Computed values

An F atom (bonded to 2 Zn of the surface) of reacted XeF2 (split into FXe (on O) and F (on Zn)) on fluorinated wurtzite ZnO(10-10), with 11.9 F per nm² (coverage 0.75 per nm²) was studied in r2SCAN+rVV10 (remark: the surface is metastable, as it has a lower form; other products may be lower), where its bond length between adsorbate F and surface Zn equals 2.08 Å and its z coordinate relative to the highest non-hydrogen atom of the slab without adsorbate equals -2.7 Å.